Computed values

Calculations on a structurally rearranged, initially clean (001) face of monoclinic ZrO2 that has adsorbed 11.2 HBr molecules per square nanometer (surface unit cell of 1.07 nm²) with HSE06//r²SCAN+rVV10 (remark: a rebuilt layer, which a real surface needn't reach) yield a modification-induced vacuum level shift, measured against the potential deep inside the slab of 0.96 eV.

Calculations on H-terminated diamond(100)-(2×1), one H per dimer atom, after adsorption of 3.0 HCl per nm² (surface unit cell of 1.01 nm²) with HSE06//r²SCAN+rVV10 (remark: a rebuilt layer, which a real surface needn't reach; r2SCAN+rVV10 missed its lab check on level shifts) yield a modification-induced vacuum level shift, measured against the potential deep inside the slab of 0.74 eV.

With rev-vdW-DF2//r²SCAN+rVV10, we obtain for GaN(10-10), with one F on each top Ga and one H on each top N, after adsorbing 2.0 HF per nm² (0.99 nm² cell) a modification-induced vacuum level shift, measured against the potential deep inside the slab of 0.14 eV.

Calculations on α-quartz SiO2(10-10) with 7.6 vicinal silanols per nm², after replacing 0.8 OH per nm² by Cl (surface unit cell of 1.31 nm²) with HSE06//r²SCAN+rVV10 yield a modification-induced vacuum level shift, measured against the potential deep inside the slab of 0.07 eV.

Calculations on initially bare anatase TiO2(001) after replacing 5.5 O per nm² with S (surface unit cell of 1.28 nm²) with HSE06//r²SCAN+rVV10 (remark: the starting surface has a lower form) yield a modification-induced vacuum level shift, measured against the potential deep inside the slab of 1.46 eV.

With r²SCAN+rVV10, we obtain for Ge(110), with one H on each top Ge atom, after adsorbing 1.5 H per nm² (1.36 nm² cell) (remark: a rebuilt layer, which a real surface needn't reach; this method missed its lab check on level shifts) a modification-induced vacuum level shift, measured against the potential deep inside the slab of 0.04 eV.

With HSE06//r²SCAN+rVV10, we obtain for a restructured fluorinated hexagonal-La2O3(0001) slab with F, after exchanging 1.7 O per nm² for 2 F each (surface unit cell of 1.20 nm²) a modification-induced vacuum level shift, measured against the potential deep inside the slab of 0.34 eV.

Calculations on the F-modified AlN(0001) surface (3 F per 4 top Al) after exchanging 3.0 N per nm² for 3 F each (surface unit cell of 1.00 nm²) with rev-vdW-DF2//r²SCAN+rVV10 (remark: a rebuilt layer, which a real surface needn't reach; the polar slab has an unscreened field) yield a modification-induced vacuum level shift, measured against the potential deep inside the slab of 0.41 eV.

With rev-vdW-DF2//r²SCAN+rVV10, we obtain for initially bare amorphous Al2O3, after replacing 2.7 O per nm² by S (1.11 nm² cell) (remark: a rebuilt layer, which a real surface needn't reach; one patch of a glass that a learned potential made) a modification-induced vacuum level shift, measured against the potential deep inside the slab of 0.51 eV.

With rev-vdW-DF2//r²SCAN+rVV10, we obtain for a restructured surface of fluorine-containing amorphous HfO2 following uptake of 5.0 HF per nm² (surface unit cell of 1.20 nm²) (remark: a rebuilt layer, which a real surface needn't reach; one patch of a glass that a learned potential made) a modification-induced vacuum level shift, measured against the potential deep inside the slab of -0.31 eV.

With rev-vdW-DF2//r²SCAN+rVV10, we obtain for the (0001) face of β-Si3N4 (6.0 OH + 6.0 NH per nm²) after adsorption of 1.3 HCl per nm² (surface unit cell of 1.50 nm²) (remark: a rebuilt layer, which a real surface needn't reach; the starting surface has a lower form) a modification-induced vacuum level shift, measured against the potential deep inside the slab of 0.02 eV.

With rev-vdW-DF2//r²SCAN+rVV10, we obtain for initially bare tetragonal SrTiO3(001), SrO-ended, after adsorbing 14.9 HF per nm² (1.21 nm² cell) (remark: a rebuilt layer, which a real surface needn't reach) a modification-induced vacuum level shift, measured against the potential deep inside the slab of 2.95 eV.